Calculated properties

Within PBE+D3(BJ), a nanosheet of ordered Ge0.5Si0.5P in Cm (thickness 1 layer) is found to have a cleavage energy E_cl of 0.42 J/m^2.
The (111) surface of Co in Fm-3m (4.0 Å film) was studied in RPBE (remark: doubtful), where its work function equals 4.99 eV. Measurements on Co (fcc, Fm-3m) find a work function of 5 eV.
Within vdW-DF-C09, P substituting for S (site 3 of 4) in MoVS4 in P-3m1 (4.17% P) is found to have a DOS within ~0.4 eV of E_F of 0.345 states/eV per atom, a spin polarization around the Fermi energy of -5.96 %, a net spin magnetization integrated over the cell of 3.821 μB and a largest atomic spin magnetic moment of 0.623 μB.
Mg4 O8 Pb1 Sn1 in F-43m was studied in GGA-PBE, where its n_e − n_o equals 0.000.
O2 Sn1 in I-42d was studied in HSE06@PBE, where its calculated energy gap equals 3.79 eV. Experimentally, O2 Sn1 (P42/mnm) has a band gap of 3.47 eV (298 K).
Within r²SCAN, a Sb(Si) center (site 4 of 4) in ordered Ta0.75Nb0.25SiC2 in P3m1 (x_Sb = 25%) is found to have a DOS within ~0.4 eV of E_F of 0.248 states/eV per atom.
A nanosheet of Cu1 O2 Sn1 in P4mm (thickness 1 layer) was studied in PBE+D3 (remark: doubtful), where its DOS within ~0.2 eV of E_F equals 0.240 states/eV per atom.
Within GGA-PBEsol, the (100) surface of IrSbTe in Pca21 (12.8 Å film) is found to have an IP of 4.85 eV.
An I(Te) center in Se1 Te1 W1 in P63mc (1 out of 8) was studied in LDA (remark: doubtful: it includes the strain energy of another functional's geometry), where its substitution energy E_sub equals 0.56 eV.
Within LDA, La1 Si8 Sr3 in C222 is found to have a DOS within ~0.4 eV of E_F of 0.295 states/eV per atom and a mixing enthalpy with respect to I41/amd SrSi2 and I41/amd LaSi2 of -5.781 meV per atom.
Within LDA, a (11-20)-oriented surface of ordered In0.5Ga0.5P in P3m1 (thickness t = 6.0 Å) is found to have an E_vac − E_CBM of 4.73 eV.
Within r²SCAN+rVV10, a neutral W-on-Se antisite (next to 3 W) in TaWS2Se2 in P3m1 (24-atom cell) is found to have an average outward displacement of the defect's nearest neighbors of -0.179 Å and a largest displacement of a host atom of 0.194 Å.